Calculated properties

Crystal; Symmetry; Method; DFT-RPBE adsorption energy E_ads of N [eV]
Sr8Ga7 (100) surface; P213, no. 198; RPBE; -0.74